Simulation summary

Compound  Case  Theory  Remark  Result
stibnite (diantimony trisulfide)  point defect Sc_Sb, at the 4c position, 5 × S at ⟨d⟩ = 2.70 Å  r2SCAN+rVV10  -  distance from the Sc atom to its nearest neighbour, S (charge +2) 2.54 Å; displacement of the Sc atom from the lattice site (charge +2) 0.72 Å; distance from the Sc atom to its nearest neighbour, S (charge 0) 2.43 Å; displacement of the Sc atom from the lattice site (charge 0) 0.23 Å; distance from the Sc atom to its nearest neighbour, S (charge -2) 2.51 Å; displacement of the Sc atom from the lattice site (charge -2) 0.11 Å
Sc on S's site in free-standing monolayer 2H-MoS2  -  hybrid DFT (HSE06)  such sites, shapes and spins missed their lab check  distance from the Sc atom to its nearest neighbour, S (charge +1) 2.69 Å; Bader charge of the Sc atom (charge +1) 1.54 e; net spin moment (charge 0) 1 μB; distance from the Sc atom to its nearest neighbour, S (charge 0) 2.71 Å; Bader charge of the Sc atom (charge 0) 1.50 e; net spin moment (charge -1) 0.0 μB